| crystal | symmetry | system | theory | remark | result |
|---|---|---|---|---|---|
| reaction Sc(MeCp)3* → Sc(MeCp)2* + (MeCp)* on Al/Sc-terminated Al3Sc(111) precovered with 3.4 C2H5 per nm² | - | 2.03 nm² cell | rev-vdW-DF2 | this method missed its lab check on clean surfaces' barriers; the barrier may be too high, as the path starts above the reactants' lowest state; only an estimate, as no saddle converged | energy of the transition state relative to the gas-phase reactant 0.59 eV |
| surface reaction Al(CH₃)₂Cl* + ZrBr₄* → Al(CH₃)₂BrCl* + ZrBr₃* on Al-terminated D0_23-ZrAl₃(110) | - | - | harmonic transition-state theory on optB88-vdW//rev-vdW-DF2 | the same calculation in rev-vdW-DF2 missed its lab check on barriers; the saddle is only one stage's, and another may be higher; a much lower path may exist; DFT didn't follow the whole path | log10 of the forward rate constant in s⁻¹ (200 °C, per site at unit coverages) -4.2; log10 of the forward rate constant in s⁻¹ (300 °C, per site at unit coverages) -1.1; log10 of the forward rate constant in s⁻¹ (400 °C, per site at unit coverages) 1.0; log10 of the backward rate constant in s⁻¹ (300 °C, per site at unit coverages) 3.5 |
| intermediate in the aqueous cleavage of the Ge-Ge bond of Ge(SiH3)2(OH)-GeH3 (a cluster model of SiGe) by HF2⁻ | - | 3 further explicit waters, etchant at 1 mol/L, direct path with no adduct; at this point: with the bond broken and a new group on the center | ωB97M-V/SMD//B3LYP-D4 | - | Ge-Ge Wiberg bond order (bond to the leaving group) 0.05; intrinsic atomic orbital charge on the central Ge 0.86 e; intrinsic atomic orbital charge on the leaving Ge -0.33 e; Ge-F Wiberg bond order (new bond) 0.54 |
| Al₇BN₈ | No. 8 | interstitial Cr atom (Crᵢ), an ordered alloy | HSE06 | - | distance from the Cr atom to its nearest neighbour, N (charge +3) 1.93 Å; distance from the Cr atom to its nearest neighbour, B (charge +1) 1.95 Å; distance from the Cr atom to its nearest neighbour, B (charge 0) 1.91 Å; distance from the Cr atom to its nearest neighbour, B (charge -1) 1.72 Å; distance from the Cr atom to its nearest neighbour, B (charge -3) 1.83 Å |